RPBE run on Mo diffusion along the coincidence interface of Rh(111) with Ti-terminated TiN(111), matched at 16:13 surface cells, rotated by 13.9°, TiN strained by -0.4% and -0.4% (remark: the same calculation in r2SCAN missed its lab check; an idealized interface; metastable, as the host can rebuild around the defect) finished: energy of the Mo–vacancy pair on the Rh lattice sites above the Mo ground-state configuration there = 1.22 eV
DFT-r2SCAN run on a-InGaZnO (In:Ga:Zn = 4:2:3), O atom (bonded to 2 In and 1 Ga; 2.58 Å from the defect) at an O vacancy with one H 2.2 Å away (charge -1; as H on metal; the missing O was bonded to 1 In, 1 Ga and 2 Zn; the metals nearest to the vacant site are Zn at 1.4 Å, Ga at 1.5 Å, Zn at 2.0 Å, In at 2.4 Å and Zn at 3.4 Å) (remark: such values missed their lab check; a learned potential made the glass; it may ionize in a larger cell; metals trap two of the electrons, and in HSE06 such forms are almost never as stable as charge +1) finished: ¹⁷O quadrupolar coupling constant C_Q = 4.24 MHz, η (EFG) = 0.81